DFT results

1. bare (110)-oriented tungsten surface, surface W atom (bonded to 10 W, and to Cl and Ti of the adsorbate; level with the adsorbate-free surface's top heavy atom; one of 4 alike) beside intact adsorbed TiCl4, coverage 0.88 per nm²: RPBE ΔSCF on r²SCAN+rVV10 geometries (remark: its lab check passed, but had no case like this; at best metastable, as a reacted form is lower) core-level W 4f7/2 binding energy (from the Fermi level, calibrated to one measured line) 31.22 eV, core-level W 4f7/2 binding-energy shift (relative to the substrate's own line) -0.17 eV